At the HSE06 level, a La-for-Hf substitution neighboring H in an interstitial position in tetragonal hafnium silicate (#141) (charge -1, spin 1/2, about C1 symmetry, nucleus: O with 1 Si at 1.64 Å and 2 Hf at 2.12 to 2.27 Å, 2.09 Å from the atom with the most spin) (remark: this charge is never the stable one) shows a smallest-magnitude principal value of the ¹⁷O hyperfine tensor of -17.7 MHz, a principal component of A(¹⁷O) with the second-largest magnitude of -18.0 MHz, an oxygen-17 hyperfine interaction tensor eigenvalue farthest from zero of -49.5 MHz and a core contribution to the ¹⁷O Fermi contact term of 8.27 MHz.
According to HSE06, a Cl-for-O substitution neighboring a Hf-for-Al substitution in α-alumina (#167) (charge +1, spin 1/2, about C1 symmetry, nucleus: O with 3 Al at 1.81 to 1.96 Å and 1 Hf at 2.01 Å, 2.01 Å from the atom with the most spin) has a smallest-magnitude principal value of the ¹⁷O hyperfine tensor of 7.44 MHz, a principal component of A(¹⁷O) with the second-largest magnitude of 8.14 MHz, an oxygen-17 hyperfine interaction tensor eigenvalue farthest from zero of -11.7 MHz and a core contribution to the ¹⁷O Fermi contact term of 3.34 MHz.
At the HSE06 level, a Nb-for-Hf substitution neighboring F in an interstitial position in monoclinic hafnium oxide (charge -2, spin 1, about C1 symmetry, nucleus: O with 3 Hf at 2.14 to 2.25 Å and 1 Nb at 2.19 Å, 2.19 Å from the atom with the most spin) shows a smallest-magnitude principal value of the ¹⁷O hyperfine tensor of 0.24 MHz, a principal component of A(¹⁷O) with the second-largest magnitude of -2.68 MHz, an oxygen-17 hyperfine interaction tensor eigenvalue farthest from zero of 4.88 MHz and a core contribution to the ¹⁷O Fermi contact term of 1.23 MHz.